First-principles data

ωB97M-V//ωB97X-D3(BJ) predicts that gaseous WF2(OH) (name: difluoro(hydroxo)tungsten) (remark: a ground state's spin is unsure) has an electronic energy of the S = 1/2 state relative to the S = 3/2 state of 0.02 eV.
r²SCAN+rVV10 predicts that rutile-phase TiO₂ ((100) film clamped to the lattice of RuO2, space group Pnn2) (remark: not checked against measurements) has a relative contribution of O orbitals to the VB edge of 1, a fraction of Ti character at the bottom of the conduction band of 0.95 and a fraction of O character at the bottom of the conduction band of 0.05.
rev-vdW-DF2 predicts that Pd in place of one Al atom 2.8 Å below the Al-terminated RuAl(100) surface has a vertical position of Pd above the clean surface's outermost atoms of -2.79 Å, a Pd offset from the lattice site of 0.02 Å, a minimum Pd–Ru interatomic distance of 2.61 Å, a minimum Pd–Al interatomic distance of 2.81 Å, an AIM atomic charge q_Pd of -0.36 e and a maximum atomic displacement d_max in the host of 0.04 Å.
r²SCAN + a Boltzmann size-effect model gives Ag₂Ge₂Sr (I4/mmm) ((101) surface orientation, [010] transport direction, no grain boundaries, purely diffuse surface scattering) (remark: not checked against measurements; its bulk resistivity comes from a calculation that missed its lab check) a ρ_film (5 nm, 295 K) of 33.5 μΩ cm, a ρ_film (10 nm, 295 K) of 24.5 μΩ cm and a ρ_film (20 nm, 295 K) of 19.8 μΩ cm.
ωB97M-V/SMD//B3LYP-D4 predicts that Si–O bond cleavage in Si(OSiH₃)F₂-OSiH₃ (SiO₂ cluster model) by OH⁻ and N(CH₃)₄⁺ in aqueous solution (associative mechanism, 3 additional explicit waters, preformed etchant complex at 1 mol/L) (remark: this method missed its lab check) has an Eel(reactant complex) − Eel(separated reactants) of -40.9 kJ mol⁻¹, an E_elec rel. to isolated reactants (TS1, Si-O formation/H transfer) of -32.2 kJ mol⁻¹, a relative electronic energy of the adduct intermediate (separated reactants set to zero) of -147.6 kJ mol⁻¹, an electronic energy of TS2 (Si-O bond cleavage) relative to the separated reactants of -80.6 kJ mol⁻¹ and a ΔE_elec of the product complex vs. separated reactants of -134.6 kJ mol⁻¹.
PBEsol on HSE06 geometries predicts that a carbon interstitial in quartz (silica) (P3₂21) (charge +1, spin 1/2, about C1 symmetry, nucleus: O with 2 Si at 1.58 to 1.63 Å, 3.57 Å from the atom with the most spin) (remark: a lower, rearranged state exists) has an isotropic hyperfine interaction with the oxygen-17 nucleus of -7.08 MHz, a ¹⁷O dipolar hyperfine coupling T (A∥ = a_iso + 2T) of -5.51 MHz, a ¹⁷O CQ of -4.95 MHz and a spin density integrated over the atom's Voronoi cell of 0.031 electrons.
r²SCAN ΔSCF gives an O atom (neighbours Zn at 1.95 Å (which has 4 O), Zn at 1.96 Å (5 O), In at 2.14 Å (4 O), In at 2.62 Å (6 O); 2.73 Å from the defect) at interstitial H (charge -1; as H on metal; nearest metals In at 1.8 Å, Zn at 2.3 Å, Zn at 2.6 Å, Zn at 2.7 Å and In at 3.2 Å) in amorphous In-Zn oxide (In:Zn = 1:1) (remark: not checked against measurements; a learned potential made the glass; usually not the lowest form at this charge; without the cell's charged background, about 0.2 eV higher per unit of positive charge) an O 1s chemical shift in binding energy, referenced to the average of all O sites in the defect-free film of -0.38 eV.
transition-state theory on rev-vdW-DF2//r²SCAN+rVV10 predicts that MoOF4 adsorbed on a full inhibitor layer of bis(dimethylamino)dimethylsilane (bound by SiMe2(NMe2)2 → SiC6H17N2* + ½ H2; 2.0 per nm²), less one molecule per cell, on bare Mo(110) (1.54 nm² cell, gas at 10 Pa) (remark: not checked against measurements; with estimated vibrations) has a log10 of the equilibrium fractional coverage of the molecular (non-dissociated) precursor state at 400 °C, ignoring its reactions of 0.0.